{"compound": "TaFe3", "space_group": "Fm-3m", "method": "WC", "total magnetic moment per atom [μ_B/atom]": 1.25}
{"compound": "RhCo (11-20)", "space_group": "P-6m2", "system": "5.3 Å thick film", "method": "RPBE", "total magnetic moment per atom [μ_B/atom]": 1.49}
{"compound": "FePtNi2", "space_group": "Pmmm", "method": "DFT-LDA", "total magnetic moment per atom [μ_B/atom]": 1.02}
{"compound": "TiMnGa2 (110)", "space_group": "Pmmm", "system": "8.8 Å thick film", "method": "DFT-LDA", "total magnetic moment per atom [μ_B/atom]": 0.53}